Computed values

We ran PBEsol on the (100) surface of Cs2IrFCl5 (space group I4mm) (7.1 Å film) and found that its calculated VBM–CBM gap is 0.00 eV.

We ran PBEsol on LaNiCu$_{2}$ (space group P-1, No. 2) and found that its ΔH$_{f}$ is -0.20 eV atom⁻¹.